(110)-oriented AgCu₇ surface (P4/mmm, #123), 7.4 Å film
functional: HSE06 hybrid DFT
remark: doubtful
mean density of states in a window of roughly ±0.2 eV centred on EF: 0.326 states/eV per atom

Mo3Si4Ge2 (C2)
functional: HSE06 hybrid DFT
onset of the high-absorption region (α ≥ 10/μm): 1.520 eV
R(589 nm): 55.03 %
refractive index at 589 nm: 5.974
k at 589 nm: 2.121
refractive index at 193 nm: 2.930
k at 193 nm: 3.626

RhPtCu₄ (P4/mmm, #123)
functional: r2SCAN meta-GGA
mean density of states in a window of roughly ±0.2 eV centred on EF: 0.722 states/eV per atom

(100)-oriented Ag₅F₄Br surface (I4/m, #87), 11.7 Å film
functional: BEEF-vdW
VBM depth below vacuum: 5.67 eV

RuGa₂Al₆ (P31m, #157)
functional: DFT (PBEsol)
mean density of states in a window of roughly ±0.4 eV centred on EF: 0.292 states/eV per atom

Sc2SbTe (R3m)
functional: HSEsol
mean density of states in a window of roughly ±0.2 eV centred on EF: 0.528 states/eV per atom
average electron speed at the Fermi level: 4.033 10⁵ m/s

Ba₂Ir₂BSn₂ (C2/m, #12), lead on the tin site, 1 in 8
functional: HISS
mean density of states in a window of roughly ±0.4 eV centred on EF: 0.287 states/eV per atom

BaIn3Bi (I4mm)
functional: DFT (PBEsol)
minimum optical phonon frequency ω_min at the Γ point (imaginary modes negative): 23.32 cm⁻¹

BaFeS2O8 (P-3)
functional: vdW-DF-cx
highest spin magnetic moment among all atomic sites: 3.594 μ_B

CoPdCuSn (P3m1, #156)
functional: DFT (PBEsol)
mean density of states in a window of roughly ±0.2 eV centred on EF: 0.787 states/eV per atom
average electron speed at the Fermi level: 1.461 10⁵ m/s
c11: 140.1 GPa
c12: 134.6 GPa
c13: 99.78 GPa
c33: 188.9 GPa

(11-20)-oriented Ca₂Au₂AsSb surface (P3m1, #156), 9.0 Å film
functional: HSE06 hybrid DFT
theoretical VBM–CBM gap: 1.60 eV

Mo₂SeTe₃ (C2/m, #12), 2D sheet, 1 layer
functional: vdW-DF-C09
energy of cleavage: 0.44 J/m²